At the DFT (r2SCAN) level, CrN(11-20) in P63/mmc (film thickness 4.0 Å) shows a work function of 4.3 eV.

At the rVV10 level, the neutral point defect Se_Te (site 1 of 2) in Se4Te3 in C2/m (Te-rich environment, 35 atoms per supercell) shows a formation enthalpy of 0.0 eV.

At the vdW-DF2 level, a freestanding sheet of NiS3SnTi in P21/m (1 monolayer) shows a cleavage energy Ecl of 0.5 J/m2.

At the hybrid DFT (HSE06) level, IO6RhSr(11-20) in P312 (film thickness 5.2 Å) shows a theoretical electronic band gap of 2.6 eV.

According to DFT (r2SCAN), C4MoTa4V in P-1 has a unit cell dimension a of 3.101 angstrom, a lattice constant b of 5.378 angstrom and a cell parameter along the c axis of 7.511 angstrom.

At the PET-MAD-S 1.6 (machine-learned potential) level, Hf5Ga in Cmmm shows a cell volume per atom of 21 Å3/atom.

At the DFT-LDA level, a freestanding sheet of HfSSe in C2/m (2 monolayers) shows an orientationally averaged effective hole mass (harmonic average) of 0.187 mₑ.

According to r2SCAN+SOC, ScHfIrPd in F-43m (remark: doubtful: it includes the strain energy of another functional's geometry) has a formation energy from the elements of -1.0 eV atom⁻¹.

At the MACE-MPA-0 (machine-learned potential) level, La3N4Sm in Pm-3m (remark: doubtful: the cell and its end members may not have kept one structure) shows a SmN–LaN mixing energy (Fm-3m endmembers as reference) of 21.17 meV per atom.

At the AM05 level, TiMo2RuN4 in P-3m1 shows a mean density of states in a window of roughly ±0.4 eV centred on EF of 0.638 states/eV per atom.

According to SCAN+rVV10, the point defect Si_C (site 4 of 4) in C3Ta2Ti in P-3m1 (1 in every 24 substituted) (remark: doubtful: it includes the strain energy of another functional's geometry) has a substitution energy E_sub of 4.0 eV.

According to HISS, NiY2Zn(110) in P4/mmm (film thickness 7.2 Å) has a mean density of states in a window of roughly ±0.2 eV centred on EF of 0.570 states/eV per atom.

At the DFT (r2SCAN) level, a neutral Al vacancy (next to 4 N) in Ga3Al3N5P in Cm (36-atom cell) shows a mean radial shift ⟨Δr⟩ of the defect's first neighbours (negative if inward) of 0.254 angstrom and a maximum host-atom displacement of 0.296 angstrom.

At the LAK level, the neutral point defect Sb_As (site 4 of 5) in Al8As5PSb2 in Pm (48 atoms per supercell) shows a theoretical maximum bandgap in the neighbourhood of the Fermi energy of 1.431 eV and a theoretical E_gap (HOMO-LUMO) of 1.431 eV.

At the PET-OMat-S (machine-learned potential) level, CoNiPt2 in I4/mmm shows a formation energy from the elements of -0.1 eV atom⁻¹.

At the WC level, Pt3Rh in P4/mmm ((001) biaxial strain, ε∥ = +2.4%) shows a mean density of states in a window of roughly ±0.4 eV centred on EF of 1.599 states/eV per atom.